Simulation summary

Task: estimate the optB86b-vdW result for a 3-layer stack of α-In2Se3 (fourfold side down) in AbBcA BaAcB AbBcA stacking (sites lettered from the bottom, anions in capitals) (remark: not checked against measurements; rough, as the gap is nearly or fully closed).
Answer: interlayer binding energy E_b per interface 20.47 meV/Å^2, electrostatic potential offset between vacuum plateaus (top minus bottom) -2350.7 mV and out-of-plane 2D polarization (positive upward) -20.814 pC/m